{"formula": "InGaSe", "sg": "P-3m1", "xc": "r2SCAN+rVV10", "volume [Å³/atom]": 28.1}
{"formula": "ZrTa5C2", "sg": "C2/m", "xc": "r²SCAN", "volume [Å³/atom]": 15.5}
{"formula": "LaPd6Si3", "sg": "Pmma", "xc": "r²SCAN", "volume [Å³/atom]": 16.4}
{"formula": "WAsO4", "sg": "P-1", "xc": "r2SCAN+rVV10", "volume [Å³/atom]": 14.9}
{"formula": "AuSnBO4", "sg": "P21/c", "xc": "r2SCAN+rVV10", "volume [Å³/atom]": 11.3}
{"formula": "Ba2MnF7", "sg": "C2/c", "xc": "r2SCAN+U", "volume [Å³/atom]": 15.8}
{"formula": "Cr6PdGa4", "sg": "Cmc21", "xc": "r²SCAN", "volume [Å³/atom]": 15.1}
{"formula": "Ir6In2B", "sg": "Fm-3m", "xc": "r²SCAN", "volume [Å³/atom]": 14.6}
{"formula": "SrNi2C2", "sg": "Pbam", "xc": "r²SCAN", "volume [Å³/atom]": 15.5}
{"formula": "Fe3VO7", "sg": "R3", "xc": "r2SCAN+U", "volume [Å³/atom]": 11.8}
{"formula": "Ti2WO6", "sg": "Pmn21", "xc": "r2SCAN+U", "volume [Å³/atom]": 10.8}
{"formula": "Ta6PdC5", "sg": "P63/mmc", "xc": "r²SCAN", "volume [Å³/atom]": 12.2}
{"formula": "LaHfFe2", "sg": "Pmm2", "xc": "r²SCAN", "volume [Å³/atom]": 20.2}
{"formula": "NbAl2C3", "sg": "R-3m", "xc": "r2SCAN+rVV10", "volume [Å³/atom]": 11.2}
{"formula": "Cu3PSe2S2", "sg": "Pmn21", "xc": "r²SCAN", "volume [Å³/atom]": 18.7}
{"formula": "InTiN2", "sg": "P3", "xc": "r²SCAN", "volume [Å³/atom]": 12.9}